DFT results

Formula  Case  Theory  Remark  O 1s BE shift (initial state only) vs. mean O BE of the defect-free film [eV]  Initial-state ΔBE(O 1s) vs. the same atom without the defect [eV]
amorphous InGaZnO4 with a low mass density of 4.75 g cm⁻³  O atom (bonded to 2 In, 1 Ga and 1 Zn; 2.52 Å from the defect) at an O vacancy holding two H (charge 0; as two H on metals; the missing O was bonded to 2 In and 1 Ga; nearest metals Ga at 1.7 Å, In at 2.0 Å, In at 2.4 Å, Ga at 3.3 Å and Zn at 3.8 Å)  r²SCAN  not checked against measurements; a learned potential made the glass; with the core hole its sign may differ  0.30  0.19